Computed values

With RPBE on r²SCAN+rVV10 geometries, we obtain for a shorted capacitor of wurtzite AlN (0001) between Ru(0001) electrodes (6 cation planes thick, hcp Ru strained to fit the film, abrupt single-domain model) (remark: not checked against measurements; the film is so thin that its interfaces distort its middle; sensitive to the k-mesh) an electric field in the film perpendicular to the interfaces (positive in the polarisation direction) of 1.4 MV/cm. Calculations on a Ta_C center in 3C-carborundum (F-43m, no. 216) (1×10²⁰ cm⁻³ defects in the +1 charge state, Ta displaced from the lattice site on relaxation, without phonon–carrier scattering) with HSE06 (partly with r²SCAN force constants) + T-matrix and Boltzmann transport (remark: the same calculation in r2SCAN missed its lab check on dopants that give free carriers; the defect's scattering is probably a little low; may not be converged in the phonon mesh; from a small supercell, whose images affect the defect strongly) yield a drop in κ_lat at T = 300 K of 76 % and an increase in inverse thermal conductivity at 300 K of 5.9 m K/kW. With HSE06 on r²SCAN geometries, we obtain for a Ga atom (with a share of the trapped electrons; neighbours O at 1.89, 1.94 and 1.97 Å; nearest metal Zn at 2.36 Å; 2.51 Å from the defect) at interstitial H (charge -1; as a hydroxyl; nearest metals Ga at 2.3 Å, Ga at 2.5 Å, Ga at 2.6 Å, Zn at 3.1 Å and Zn at 3.1 Å) in amorphous Ga-Zn oxide (Ga:Zn = 1:2) (remark: such values missed their lab check; a learned potential made the glass; metals trap two of the electrons, and in HSE06 such forms are almost never as stable as charge +1) a nuclear quadrupole coupling constant C_Q of ⁷¹Ga of -26.8 MHz and an EFG tensor asymmetry of 0.32. With r²SCAN on PBEsol geometries, we obtain for oxygen atoms inserted at random interstitial positions in orthorhombic nickel monosilicide (NiSi) (Pnma, no. 62) (12.0 defects per 100 lattice sites) (remark: a cell changed shape, which a film might not allow; not fully relaxed) a DOS at EF of 0.32 states/(eV atom). With one-shot HSE06 on r²SCAN+rVV10 orbitals and geometries, we obtain for a free-standing (100) film of 2 cation layers cut from polar orthorhombic (Pca21) HfO2 (polar axis c, in-plane lattice relaxed, with areas as cut, bare) (remark: not checked against measurements; the film left that phase as it relaxed, and what it became depends on the search; the k-mesh can miss a band edge) an ionisation energy I (mean of top and bottom faces) of 9.54 eV, an EA (average of both surfaces) of 2.63 eV and a calculated band gap Eg (counting any surface states) of 6.91 eV. Calculations on the gas-phase dissociative ionization e⁻ + In(iPr)2 → In(iPr)⁺ + iPr + 2 e⁻ with PBE0-D3(BJ)//ωB97X-D3(BJ) (remark: not checked against measurements) yield a thermodynamic threshold (T = 0 K) of 7.24 eV. With RPBE, we obtain for a 6-atom Mo cluster on TiN(111), with a full layer of F in the places of the next N (lowest form found, unreacted with the surface) (remark: the same calculation in r2SCAN+rVV10 missed its lab check; rests on an intact structure that is metastable against reacting with the surface; an idealized termination) a −E_form per atom of the adsorbed cluster, relative to isolated adatoms (positive = stable) of 2.99 eV, a dissociation energy for loss of one atom as an isolated adatom of 4.29 eV, a ΔE per atom relative to bulk metal of 2.65 eV, an average binding energy per atom of the supported cluster, free-atom reference (positive = bound) of 3.00 eV and a reaction energy for dissociation into adsorbed fragments of 3 and 3 atoms of 5.89 eV. With DFT (LDA), we obtain for monoclinic ZrO2, space group P21/c, with Y on 6.25% and Ta on 6.25% of cation sites (in-plane lattice fixed to the polar phase's (001) plane at -2% biaxial strain, most stable orientation of this phase, one Zr28Y2Ta2O64 special quasirandom structure) (remark: not checked against measurements) a smallest pseudocubic lattice constant of 4.923 Å, an intermediate pseudocubic lattice constant of 5.112 Å and a longest pseudocubic axis of 5.323 Å.